First-principles data

reaction Ni(CH2CHCH2)(Cp)* → Ni(cyclo[CCHCHCHCH])(CH2CHCH2)* + H* on Ni/Si-terminated NiSi(111) precovered with 5.2 Cl per nm², supercell area of 1.16 nm² by rev-vdW-DF2 (remark: the layer rearranges into a higher form than its reference, and a lower one may exist; the search may have missed a lower arrangement of the layer) => dTS(C-H), breaking bond 1.43 Å, imaginary frequency of the transition state (magnitude, rigid slab) 885 cm⁻¹, net adsorbate charge at the transition state from Bader analysis -0.39 e, ZPE correction to the forward barrier -0.16 eV
Ge4SeS3 (P-1), Ir dopant on a Ge site (IrGe), ordered alloy, Wyckoff position 2i with 2 S and 1 Se neighbors at an average distance of 2.48 Å by hybrid DFT (HSE06) (remark: a charge may not be stable) => E_ZPL (electron capture, initial charge 0) 0.84 eV, reorganisation energy λ for electron capture by a centre of charge 0 0.33 eV, average phonon energy for electron capture in charge state 0 23 meV, lower-bound Huang-Rhys factor for capture of an electron by the defect with charge 0 14.2, classical energy barrier to non-radiative electron capture by the defect in charge state 0 0.20 eV, emission peak energy for radiative electron capture in charge state 0 0.51 eV
hydroxylated α-cristobalite SiO2(101) (single silanols, 4.9 OH/nm²), band of the Si-O stretch of OH bonded to Si (mixed with the bend of OH bonded to Si; the lower in wavenumber of 2 such; one mode per cell) at the reacting site after the step O-MoCl4* + BEt3 → O-MoEtCl3* + BEt2Cl (earlier: MoCl5 binds at O-H and loses Cl as HCl), 1.6 nm² surface cell by DFT (PBEsol) (remark: such values missed their lab check in r2SCAN+rVV10; the product may have lower forms) => harmonic vibrational frequency 888 cm⁻¹
β-silicon nitride (P6_3/m), interstitial O complexed with a P dopant on a Si site (O_i–P_Si), overall spin moment 1 μB when the defect charge is -2, 0 μB when it is -3, metastable arrangement when it is -2 by HISS (remark: it has rearranged away from the named sites; one charge is never the lowest (negative U)) => mass-weighted structural difference ΔQ = (Σ mi ΔR_i²)^½ between charge states -2 and -3 1.81 amu^½ Å, largest atomic displacement between the -2 and -3 charge states 0.29 Å
gas-phase dissociative ionization e⁻ + La(SiMe3)Cl2 → La(SiMe3)Cl + Cl⁺ + 2 e⁻ by B2GP-PLYP-D3(BJ)//ωB97X-D3(BJ) (remark: not checked against measurements) => 0 K thermochemical limit for the reaction 18.32 eV
the gas-phase dissociation AsH(NEt2)2 → AsH(NEt2) + NEt2 by B2GP-PLYP-D3(BJ)//ωB97X-D3(BJ) (remark: not checked against measurements) => ΔE_diss(0 K) 2.23 eV
gas-phase reaction PtCl4 → PtCl3 + Cl by a collision-limit estimate on CCSD(T)//PBE0-D3(BJ) (remark: not checked against measurements; a large T1 diagnostic; the program warned about an electronic state) => log10(k∞,max/s⁻¹) at 200 °C -0.6, log10(k∞,max/s⁻¹) at 300 °C 2.5, log10(k∞,max/s⁻¹) at 400 °C 4.6
pristine MgO (100) facet, surface Mg atom (bonded to 5 O, and to N of the adsorbate; 0.1 Å above the adsorbate-free surface's top heavy atom; one of 3 alike) beside intact adsorbed Hf(NEtMe)4, at a coverage of 0.71/nm² by r2SCAN+rVV10 => smallest bond length d(Mg–O) 2.06 Å, length of the longest magnesium–oxygen bond 2.21 Å, d(Mg–N_ads) 2.46 Å
oxygen vacancy in 5:1:3 amorphous In-Ga-Zn oxide (In:Ga:Zn cation ratio), 21 electron-trapping sites sampled, Fermi level at the CBM by hybrid DFT (HSE06) (remark: a learned potential made the glass; not checked against measurements) => percentage of sites whose stable charge state is +2 95 %, percentage of sites whose stable charge state is 0 5 %
cobalt disilicide (Fm-3m), Pt on Co's site near Co on Si's site by DFT (r2SCAN) (remark: not checked against measurements) => formation energy relative to that of Pt on Si's site -0.09 eV
Si(100)-(2×1), with one H on each dimer atom, band of the rock of CH2 bonded to two C (mixed with the rock of CH3 bonded to C; one mode per cell) at the reacting site after the step Si-H* + Ru(EtCp)(dmpd) → Si-Ru(EtCp)* + Hdmpd (dmpd = 2,4-dimethylpentadienyl), 1.2 nm² cell by r2SCAN+rVV10 (remark: the product may have lower forms) => harmonic vibrational frequency 784 cm⁻¹, harmonic freq. (deuterated, H → D) 595 cm⁻¹
conversion of adsorbed RuCl(CO)3 and adsorbed AlH3Cl into adsorbed RuHCl(CO)3 and adsorbed AlH2Cl on Al/Ru-terminated RuAl(110) by harmonic transition-state theory on RPBE//rev-vdW-DF2 (remark: further bonds break past the saddle) => log10 k_fwd (s⁻¹ per site, unit coverages) at 200 °C 8.6, log10 k_fwd (s⁻¹ per site, unit coverages) at 300 °C 9.5, log10 k_fwd (s⁻¹ per site, unit coverages) at 400 °C 10.2, log10(k_rev/s⁻¹) at 300 °C, per site at unit coverages 5.0